Computed values

CaNaP (space group P-62m) was studied in r2SCAN meta-GGA, where its mass per unit volume equals 2.30 g/cc, its E_hull (compound itself excluded from the hull) equals 27 meV atom⁻¹ and its cohesive energy Ec equals 3.15 eV atom⁻¹.

Within r2SCAN+rVV10, AlSb3 (space group P63mc) is found to have an E_f of 0.1 eV atom⁻¹.

GaInTeO6(0001) (space group P-31c) was studied in r2SCAN meta-GGA, where its surface energy γ equals 1.3 J m-2.

Co2AcSi2 (space group P4/nmm) was studied in r2SCAN meta-GGA, where its maximum local magnetic moment equals 0.82 μ_B, its net magnetization equals 0.00 T, its absolute spin polarisation at the Fermi level equals 0.00 % and its E(lowest non-FM order) − E(FM) equals -8 meV per magnetic atom.

Within r2SCAN meta-GGA, ScRe4Ge2 (space group P42/mnm) is found to have an E_f of -0.2 eV atom⁻¹.

NbK3TeS3 (space group P1) was studied in HSE06 hybrid DFT, where its calculated min. direct gap equals 2.50 eV.

Within r2SCAN meta-GGA, a neutral vacant Ga site in GaRbH3 (space group P-62m) (Ga-rich) is found to have a defect formation energy of 1.8 eV.

Ca5Te3 (space group I4/mmm) was studied in r2SCAN+rVV10 (remark: the magnetic order is undecided), where its maximum local magnetic moment equals 0.07 μ_B, its net magnetization equals 0.00 T, its absolute spin polarisation at the Fermi level equals 55 % and its E(lowest non-FM order) − E(FM) equals 0.0 meV per magnetic atom.

Within r2SCAN meta-GGA, CuGdGe24Si32P5H (space group P1) is found to have a mass per unit volume of 3.78 g/cc, an E_hull (compound itself excluded from the hull) of 68 meV atom⁻¹ and a cohesive energy Ec of 4.23 eV atom⁻¹.

V16BeAg8Ca3O48(101) (space group P1) was studied in DFT (PBEsol) (remark: perhaps lowered by a distortion), where its surface energy γ equals 0.5 J m-2.

CuPt7Y6 (space group R-3) was studied in r2SCAN meta-GGA, where its total magnetic moment per atom equals 0.0 Bohr magnetons per atom.

Within G0W0@r2SCAN, Sr6CaZr(BO3)6 (space group R-3) is found to have a calculated QP gap at the G0W0 level of 7.42 eV.

Within r2SCAN+rVV10, Ta4GaKTe4 (space group Immm) is found to have a mass per unit volume of 8.31 g/cc, an E_hull (compound itself excluded from the hull) of -31 meV atom⁻¹, a cohesive energy Ec of 5.30 eV atom⁻¹ and a N(EF) of 0.25 per eV per atom.

Within r2SCAN meta-GGA, MnRhB2 (space group Amm2) is found to have a shear modulus G of 124 GPa and an E of 316 GPa.

The (001) surface of Th3Ni8Ge8 (space group I4/mmm) was studied in r2SCAN meta-GGA, where its r2SCAN molecular adsorption energy of H2O equals -0.18 eV.

calcite-type BaCO3 was studied in r2SCAN+rVV10, where its total magnetic moment per atom equals 0.0 Bohr magnetons per atom.